Calculated properties

| formula | space group | case | theory | remark | result |
|---|---|---|---|---|---|
| tetragonal HfPd2Si2 | No. 139 | (100) surface plane, 3.9 Å thick | vdW-DF3-opt1 | - | density of states within about 0.2 eV of the Fermi energy 0.452 states/eV per atom |
| orthorhombic Ba4Ga3Ge | No. 25 | neutral missing Ba atom (next to 8 Ba, 5 Ga and 2 Ge), 32-atom host supercell, chemical potentials taken from the elemental phases | vdW-DF3-opt2 | doubtful: it includes the strain energy of another functional's geometry | defect formation enthalpy ΔHf 2.01 eV |